Simulation summary

compound & symmetry & functional & E_form [eV/atom] \\
\hline
NiTa4S8 (nickel tantalum sulfide) & P-3m1 & r²SCAN+rVV10 & -1.1 \\
Cu2GaS3 & Imm2 & r2SCAN & -0.6 \\
Y3InO (yttrium indium oxide) & P-1 & r²SCAN+rVV10 & -1.5 \\
Ag4SiS4 & C2 & r2SCAN & -0.3 \\
Gd4MgIr & F-43m & r2SCAN & -0.4 \\
Cu2Fe3P6TeO24 & P1 & r²SCAN+U & -2.0 \\
FrRbTeF6 & P3 & r2SCAN & -2.6 \\
CsNaPtSb2 & Cmcm & r²SCAN+rVV10 & -0.5 \\